Simulation summary

fluorinated monoclinic HfO2(001), with 7.6 bridging F per nm², surface O atom (bonded to 2 Hf, and to Si of the adsorbate; 0.1 Å below the adsorbate-free surface's top heavy atom) beside reacted trisilylamine (split into H6NSi2 (on Hf) and SiH3 (on O)), coverage 0.95 per nm² | r²SCAN ΔSCF on r²SCAN+rVV10 geometries (remark: its lab check passed, but had no case like this; one of several forms of this termination; the surface is metastable, as it has a lower form; other products may be lower) | E$_{B}$(O 1s) (adsorbate-free surface E$_{vac}$ = 0, calibrated to one experimental line): 537.56 eV | O 1s chemical shift referenced to the substrate's own O 1s line: 1.12 eV | ΔBE_initial(O 1s) vs. substrate peak: 0.44 eV | O 1s core-level shift from the substrate line (final-state part only): 0.68 eV
amorphous gallium-zinc oxide (1:1 Ga:Zn), Ga atom (bonded to 5 O; 3.69 Å from the defect) at an O vacancy (charge 0; the missing O was bonded to 2 Ga and 1 Zn; nearest metals Zn at 1.5 Å, Ga at 1.6 Å, Ga at 2.5 Å, Zn at 3.0 Å and Ga at 3.3 Å) | LAK on r²SCAN geometries (remark: such values missed their lab check; a learned potential made the glass) | ⁷¹Ga quadrupole coupling constant (C_Q): -21.3 MHz
S/InAs(110) (single adatom, bare surface) | HSE06//r²SCAN+rVV10 (remark: the same calculation in r2SCAN+rVV10 missed its lab check on barriers) | adatom migration barrier for hopping in the most favourable direction: 0.795 eV | hopping diffusion barrier along the second easiest direction: 1.367 eV
sublimation Hf2(C6H15NSi)2(NMe2)4(s) → Hf2(C6H15NSi)2(NMe2)4(g) (C6H15NSi has SMILES CC(C)(C)[Si](C)(C)[N-2]), molecular crystal, space group P21/c, 2 formula units per primitive cell | PBE0-D4//rev-vdW-DF2 (remark: the same calculation in rev-vdW-DF2 missed its lab check on differences between like compounds) | ΔH$_{sub}$(298 K): 121.6 kJ/mol
rhombohedral YOF (space group R$\bar{3}$m), yttrium-site lithium (Li$_{Y}$) | r²SCAN with HSE06 band edges (remark: the host's gap may be too narrow; the carriers probably lie mostly on the host's atoms) | (0/2-) defect level above the top of the valence band: 1.83 eV | (0/2-) defect level below the bottom of the conduction band: 4.81 eV
amorphous indium-gallium oxide (1:2 In:Ga), O atom (bonded to 2 In and 1 Ga; 3.10 Å from the defect) at an O vacancy (charge +2; the missing O was bonded to 3 Ga; nearest metals Ga at 2.1 Å, Ga at 2.4 Å, Ga at 2.5 Å, In at 3.2 Å and Ga at 3.3 Å) | HSE06 on r²SCAN geometries (remark: such values missed their lab check; a learned potential made the glass) | ¹⁷O NMR quadrupolar coupling parameter C_Q: 5.85 MHz
protonolysis reaction RuF5 + HN(CH3)2 → Ru(N(CH3)2)F4 + HF in the gas phase | ωB97X-D3(BJ) | S(TS) − ΣS(separated reactants) at 298 K and 1 bar, quartet path: -172.2 J/(mol K) | ΔZPE‡ (quartet path, from separated reactants): -3.7 kJ/mol
interstitial O in amorphous In-Ga oxide (In:Ga = 3:1), at a site where it rests at charge 0 as a peroxide ion, with O bonded to In at 2.16 Å, In at 2.25 Å, In at 2.45 Å, and O bonded to Ga at 2.01 Å, In at 2.10 Å | HSE (remark: a learned potential made the glass; not checked against measurements, and a related check on crystals missed; a single hole may be bound too weakly; one site in one model; a lower form of another sort isn't counted) | effective U parameter (correlation energy): -1.64 eV
one H atom on free-standing monolayer h-BN with a four-atom hole (one N and its three neighbours) whose 6 rim atoms each carry one H, where it lands | r²SCAN+rVV10 (remark: within the noise) | max. harmonic vib. freq. of the guest (frozen host): 164 cm^-1 | wavenumber of the guest's 2nd highest vibration in the harmonic approximation (sheet immobilised): 104 cm^-1 | harmonic vibrational frequency of the guest, 3rd highest, sheet atoms fixed, negative = imaginary: -136 cm^-1
the aqueous cleavage of the Al-O bond of AlF2(H2O)-OAl(OH)2(H2O) (a cluster model of Al2O3) by H2O2 (keeping its O-O bond), 3 further explicit waters, etchant at 1 mol/L, a path on which the metal first binds the new group | ωB97M-V/SMD//B3LYP-D4 (remark: this method missed its lab check; includes the metal's uptake of water; the metal may hold too few waters; forms with a further bridge, which can be much lower, were left out) | Gibbs free energy of the product complex relative to the separated reactants at 25 °C: -2.0 kJ/mol
bulk CrF3 (space group R-3c), etch reaction CrF3(s) + HCl(g) → CrF2Cl(g) + HF(g) | ωB97M-V//r²SCAN+rVV10 (remark: only r2SCAN+rVV10 has a lab check's verdict) | energy change of the overall reaction per etched atom: 3.55 eV
amorphous gallium-zinc oxide (1:5 Ga:Zn), O atom (bonded to 1 Ga and 3 Zn; 2.82 Å from the defect) at an O vacancy holding two H (charge +2; as one H on metal and a hydroxyl; the missing O was bonded to 2 Ga and 1 Zn; nearest metals Ga at 1.7 Å, Zn at 2.0 Å, Ga at 2.9 Å, Zn at 3.0 Å and Ga at 3.3 Å) | r²SCAN (remark: not checked against measurements; a learned potential made the glass; without the cell's charged background, about 0.2 eV higher per unit of positive charge; with the core hole its sign may differ) | ΔE$_{B}$(O 1s, initial state) with respect to the pristine-film O average: 0.64 eV | initial-state ΔBE(O 1s) vs. the same atom without the defect: 0.04 eV
reaction Rh(Cp)* → Rh* + (Cp)* on Rh(100) | harmonic transition-state theory on RPBE//rev-vdW-DF2 | log₁₀ of the forward rate constant k$_{f}$ (s⁻¹) at 200 °C: -1.1 | log₁₀ of the forward rate constant k$_{f}$ (s⁻¹) at 300 °C: 1.1 | log₁₀ of the forward rate constant k$_{f}$ (s⁻¹) at 400 °C: 2.7 | log10 k$_{b}$ (s⁻¹ per site, unit coverages) at 300 °C: 2.5
gaseous B(NH2)(NHtBu)2, name: aminobis(tert-butylamino)borane | binary-encounter-Bethe (BEB) theory on Hartree-Fock orbitals with an ωB97M-V threshold (remark: this method missed its lab check) | maximum total EI cross section: 29.7 Å²
wurtzite ZnO, zinc-site silver complexed with an oxygen vacancy defect (Ag$_{Zn}$–Vac$_{O}$), net spin 1 μB at charge +2 and 0 μB at charge +1 | DD-r²SCAN (remark: such values missed their lab check) | E$_{em}$ for electron capture at q = +2 (vertical, if radiative): 1.72 eV | vertical photoionization energy for hole emission from charge state +2: 1.63 eV
ScAl$_{7}$N$_{8}$ (space group Cm), nitrogen-site boron (B$_{N}$), an ordered alloy, on the 2a site with 4 Al neighbours at a mean 1.94 Å | r²SCAN with HSE06 band edges (remark: a further charge may be stable) | highest stable charge q: 6 e
HfC (space group Fm$\bar{3}$m), hafnium-site yttrium (Y$_{Hf}$), rich limits set by the pure elements or spontaneous vacancies, ignoring other compounds | optB86b-vdW on r²SCAN geometries (remark: not checked against measurements) | Y impurity formation energy in the Hf-rich limit, referenced to bulk Y: 1.32 eV | Y impurity formation energy in the C-rich limit, referenced to bulk Y: -0.10 eV
IrF$_{6}$* scission to IrF$_{5}$* + F* on Si-terminated IrSi (011) (axis convention b < a < c) precovered by 7.6 Si nm⁻², 1.57 nm² cell | rev-vdW-DF2 (remark: this method missed its lab check on clean surfaces' barriers; the surface itself rearranges; the clean surface's value is doubtful; further bonds break past the saddle; it binds differently on the clean surface) | transition-state energy relative to that on the clean surface, both referenced to the gas phase: -1.59 eV
NbC (space group Fm$\bar{3}$m), oxygen trapped by the niobium vacancy, O next to 5 Nb, host C displaced off the lattice sites | r²SCAN (remark: rough, from a coarse k-mesh) | defect relaxation volume: -2.6 Å3
(100) germanium with a 2×1 dimer reconstruction and every dimer atom singly H-terminated, etch step (*Ge)2(*GeH)Ge(OH) + H2O(g) → (*Ge)2Ge(OH)2 + *GeH2 (H2O breaking the Ge-Ge dimer bond), 1.28 nm² cell | RPBE//r²SCAN+rVV10 (remark: not checked against measurements) | initial-state adsorption energy E$_{ad}$ (negative for binding): -0.07 eV | energy of the product state with respect to the non-interacting reactants: 0.33 eV
Zn$_{2}$SnO$_{4}$ (P$_{4122}$):Ce_Sn 25%, 3.1×10²¹ cm⁻³, periodic array of neutral dopants, at the undoped r2SCAN lattice, no spin-orbit coupling | HSE06 on r²SCAN geometries (remark: this method missed its lab check; other states lie between the host-like edges) | calculated change in the gap between the host-like VBM and CBM on doping: 0.320 eV
theta-Al2O3 (space group C2/m), Hf on Al's site next to interstitial H, charge +1, spin 1/2, on the Al site with 6 O at a mean 1.93 Å, about Cs symmetry, nucleus: O with 1 H at 1.09 Å and 3 Al at 1.83 to 2.01 Å, 1.09 Å from the atom with the most spin | HSE (remark: this charge is never the stable one) | p-orbital spin population in the atom's PAW sphere: 0.095 electrons
atomically adsorbed chlorine on F-covered NbSi$_{2}$(10$\bar{1}$2) (Si-terminated, initial F coverage 13.7 per nm²), 1.53 nm² cell | rev-vdW-DF2 (remark: the surface itself rearranges; may include a further rebuilding of the surface) | Bader charge on the adsorbate (net): -0.68 e | adsorption-induced work function shift Δφ: -0.11 eV | ω$_{max}$ of the adsorbate (harmonic): 283 cm^-1
amorphous Ta$_{2}$O$_{5}$ surface with a coverage of 4.7 OH/nm², etch step HCl(g) → Cl (held as an anion, near the surface but with no covalent bond to it) + H (on 1 O) (HCl splitting its H-Cl bond, starting over Ta and O), 1.27 nm² cell | RPBE//r²SCAN+rVV10 (remark: not checked against measurements; one patch of a glass that a learned potential made; the surface is metastable, as it has a lower form) | initial-state adsorption energy E$_{ad}$ (negative for binding): -0.18 eV | energy of the product state with respect to the non-interacting reactants: -0.23 eV | ΔE of the same dissociation, separated reactants to lowest-energy product found, bonding not necessarily as in the equation: -0.54 eV
Ru at the coincidence interface of Cu(111) with two sheets of 2H-MoS2, one solute atom per 1.04 nm², matched at 19:12 surface cells, rotated by 6.6°, MoS2 strained by -0.2% and -0.2% | r²SCAN+rVV10 (remark: not checked against measurements; an idealized interface, with no sites tried inside the MoS2) | free-surface segregation energy in copper, solute on the Cu fracture surface, referenced to a bulk substitutional site (negative if bound): 0.12 eV
α-GaN, gallium-site lithium complexed with gallium-site magnesium (Li$_{Ga}$–Mg$_{Ga}$), net spin 1 μB at charge 0 and 2 μB at charge -1, in a metastable form at charge 0 | HSE (remark: may be a broken-symmetry spin state; the carrier's state changes on the way, so the curve is extrapolated; the carrier changes its orbital on the way; from an extrapolated curve; such barriers missed their lab check, and real ones can be far lower) | classical thermal barrier for electron capture from the 1D configuration-coordinate model, starting charge state 0: 1.86 eV | Marcus barrier for electron capture in charge state 0: 2.14 eV
densified vitreous SiO$_{2}$, reaction Si-O + HCl → Si-Cl + H-O of one molecule with one Si-O bond, at one 1.62 Å bond picked as typical, with the attacked Si bonded to 4 O, and the leaving O to 2 Si at an angle of 137° to the bond, at the transition state | r²SCAN+rVV10 (remark: the glass is a bond-switching model; the highest of 2 saddles) | d(Si–O) between the attacked and leaving atoms: 1.98 Å | distance of the molecule's chlorine atom from the attacked silicon atom: 2.13 Å | separation between the incoming molecule's Cl and the transferred H: 2.03 Å | d(O_leaving–H_transferred): 0.99 Å
iPr-amd adsorbed on Al/Cu-terminated η2-CuAl(001) (axes b < c < a), iPr-amd: N,N'-diisopropylacetamidinate | rev-vdW-DF2 | Bader charge on the adsorbate (net): -1.00 e | Δφ on adsorption at 1.48 nm² per adsorbate: -0.79 eV | ω$_{max}$ of the adsorbate (harmonic): 3139 cm^-1
W on Si's site near the interface of pseudomorphic Si0.75Ge0.25 on Si(001), 2.0 Å into the Si from interface 1, at a site bonded to 4 Si | TASK (remark: one site in one model; shallow levels aren't counted) | equilibrium trap charge state with the Fermi level at E$_{v}$ of Si$_{0.75}$Ge$_{0.25}$: 0.00 e | stable defect charge state at E$_{F}$ = E$_{C}$ of Si$_{0.75}$Ge$_{0.25}$: -1 e
w-AlN, aluminum-site magnesium complexed with aluminum-site silicon (Mg$_{Al}$–Si$_{Al}$), charge 0, atom: Si with 4 N at 1.73 to 1.79 Å, part of the defect | r²SCAN ΔSCF (remark: such values missed their lab check; the frozen core may make Si's shifts 10 to 20% too large) | ΔE$_{B}$(Si 2p) relative to Si_Al (q = +1): -0.64 eV | initial-state term of ΔE$_{B}$(Si 2p) (reference: Si on the Al site, defect charge +1): -0.65 eV | final-state contribution to the Si 2p core-level shift relative to Si on the Al site in charge state +1: 0.01 eV
wurtzite GaN co-doped with Ca (8.33% of cation sites) and Sn (8.33% of cation sites), stress-free, one quasi-random Ga40Ca4Sn4N48 cell, uniform polarization reversal through the layered hexagonal structure | r²SCAN (remark: not checked against measurements) | polarization reversal barrier: 397.0 meV per formula unit | ΔE between final and initial polarization states, E$_{final}$ − E$_{initial}$, with dopants kept on their original sites: 6.2 meV per formula unit | half the switched polarization along c: 125.7 μC/cm2
zinc-blende GaP (space group F-43m), Si on Ga's site next to a vacancy of Ga, charge -2, Cs symmetry, local vibrational mode: the highest of 4, mainly a stretch of P-Si | PBEsol at r²SCAN's lattice | ω$_{harm}$ (64-site cell, 1 k-point): 469 cm^-1